We ran HSE06 hybrid DFT on a gadolinium substitutional on aluminum in CuAu-I Ga0.5Al0.5As (chemically ordered alloy) and found that its Gd–As nearest-neighbour bond length for charge 0 is 2.74 Å and its displacement of Gd from the lattice site in charge state 0 is 0.04 Å.